* δ1-LiZnPO4, mobile holes (h⁺): r2SCAN with spin–orbit coupling thermoelectric power (TEP) at 300 K with doping of 1e+18 per cubic centimetre 733 μV/K, thermoelectric power (TEP) at 300 K with doping of 1e+19 per cubic centimetre 535 μV/K, thermoelectric power (TEP) at 300 K with doping of 1e+20 per cubic centimetre 338 μV/K, thermoelectric power (TEP) at 300 K with doping of 1e+21 per cubic centimetre 154 μV/K